compound & case & theory & remark & height above the adsorbate-free surface's top heavy atom [Å] \\
\hline
clean Ir(111) surface & Cl atom (bonded to Mo, and to Ir of the surface; Cl-Mo 2.72 Å, Cl-surface Ir 2.38 Å) of intact adsorbed MoO2Cl2, coverage 0.98 × 10¹⁴ cm⁻² & r²SCAN+rVV10 & partly dissociated, with a bond stretched by over 18%; at best metastable, as a reacted form is lower & 2.4 \\
Cl–Si(100)(2×1) with one Si–Cl bond per dimer atom & F atom (bonded to Hf; F-Hf 1.96 Å) of intact adsorbed HfF4, coverage 0.85 × 10¹⁴ cm⁻² & r²SCAN+rVV10 & at best metastable, as a reacted form is lower & -0.2 \\
clean Ru(0001) surface & C atom (bonded to 2 C and N, and to Ru of the surface; C-C 1.42 to 1.44 Å, C-N 1.42 Å, C-surface Ru 2.35 Å) of intact adsorbed benzotriazole, coverage 0.99 × 10¹⁴ cm⁻² & r²SCAN+rVV10 & - & 2.1 \\
a-HfO$_{2}$ functionalized with OH at 6.7 groups/nm² & Cl atom (bonded to Zr, and to Hf of the surface; Cl-Zr 2.66 Å, Cl-surface Hf 2.68 Å) of intact adsorbed ZrCl4, coverage 0.84 × 10¹⁴ cm⁻² & r²SCAN+rVV10 & one small patch, and a learned potential made the glass; a bond of the surface opens & 0.3 \\
bare a-Al$_{2}$O$_{3}$ & Cl atom (in Cl3Hf; bonded to Hf; Cl-Hf 2.35 Å) of reacted HfCl4 (split into Cl3Hf (on Al and O) and Cl (on Al)), coverage 0.90 × 10¹⁴ cm⁻² & r²SCAN+rVV10 & one small patch, and a learned potential made the glass; other products may be lower & 1.7 \\
amorphous SiO2 with 4.1 OH per nm² & Cl atom (bonded to Nb; Cl-Nb 2.26 Å) of intact adsorbed NbCl5, coverage 0.69 per nm² & r²SCAN+rVV10 & one small patch, and a learned potential made the glass; the surface is metastable, as it has a lower form & 4.4 \\
Mo(110) surface with a 1/2 ML (2×1) oxygen overlayer in threefold sites & F atom (bonded to Mo; F-Mo 1.84 Å; one of 2 alike) of intact adsorbed MoF6, coverage 0.89 × 10¹⁴ cm⁻² & r²SCAN+rVV10 & partly dissociated, with a bond stretched by over 18%; at best metastable, as a reacted form is lower; a bond of the surface opens & 3.4 \\
bare RuAl(110) & Cl atom (in Cl3Hf; bonded to Hf; Cl-Hf 2.33 Å) of reacted HfCl4 (split into Cl3Hf (on Al and Ru) and Cl (on Al and Ru)), coverage 1.00 per nm² & r²SCAN+rVV10 & other products may be lower & 3.7 \\
bare TiN(100) & Cl atom (bonded to Si, and to Ti of the surface; Cl-Si 2.47 Å, Cl-surface Ti 2.43 Å; one of 3 alike) of intact adsorbed Si2Cl6, coverage 0.86 per nm² & r²SCAN+rVV10 & partly dissociated, with a bond stretched by over 18% & 2.4 \\